Calculated properties

Zr<sub>3</sub>SeS<sub>5</sub>, atomically thin sheet by PBEsol → ionization potential 6.20 eV
diamond-cubic Ge, (001) face, H-terminated 8.5 Å slab by LAK → ionization potential 4.97 eV
CaMg<sub>2</sub>Sb<sub>2</sub> [#164], (0001) face, t<sub>film</sub> = 15.2 Å by RPBE → ionization potential 3.88 eV
CaCl<sub>2</sub> [#225], (311) face, t<sub>film</sub> = 10.0 Å by r2SCAN → ionization potential 8.34 eV